With mTASK, we obtain for the Sb(Si) defect in ilmenite-type ZnSiO3 (1 in 8) a net magnetic moment of the simulation cell (spin only) of 1 Bohr magnetons and a maximum local spin moment of 0.292 Bohr magnetons. With DFT-r2SCAN, we obtain for a neutral Ti vacancy in SrTiO3 in R-3c (40-atom cell) (remark: doubtful: the moment doesn't fit the electron count, so bands are partly filled on this k-mesh) a net magnetic moment of the simulation cell (spin only) of 3.333 Bohr magnetons and a maximum local spin moment of 0.441 Bohr magnetons. Calculations on the Si(P) defect (site 3 of 4) in Ga4Al3P7 in I-4m2, #119 (14.3% Si) with r²SCAN+D4 (remark: doubtful) yield a net magnetic moment of the simulation cell (spin only) of 0.143 Bohr magnetons and a maximum local spin moment of 0.059 Bohr magnetons. With MS1, we obtain for a neutral Ca vacancy in Ca3Y3AgS8 in R-3m (30-atom cell) a net magnetic moment of the simulation cell (spin only) of 2 Bohr magnetons and a maximum local spin moment of 0.263 Bohr magnetons. Calculations on the I(i)^{0} defect in GeI2 in R-3m, #166 (36-atom cell) with r²SCAN+rVV10 yield a net magnetic moment of the simulation cell (spin only) of 1 Bohr magnetons and a maximum local spin moment of 0.418 Bohr magnetons. With DFT-r2SCAN, we obtain for the As(O) defect (site 4 of 5) in Sr2Ta2O7 in Cmcm, #63 (1 in 28) a net magnetic moment of the simulation cell (spin only) of 1 Bohr magnetons and a maximum local spin moment of 0.446 Bohr magnetons. Calculations on the In(Hf) defect (site 2 of 2) in Ba4Hf3S10 in I4/mmm, #139 (1 in 6) with DFT-PBEsol (remark: doubtful) yield a net magnetic moment of the simulation cell (spin only) of 0.490 Bohr magnetons and a maximum local spin moment of 0.039 Bohr magnetons. With BEEF-vdW, we obtain for the V(Mg)^{0} defect (site 1 of 3) in Mg3Cd2Zn2O7 in Cm, #8 (42-atom cell) a net magnetic moment of the simulation cell (spin only) of 1.998 Bohr magnetons and a maximum local spin moment of 0.327 Bohr magnetons.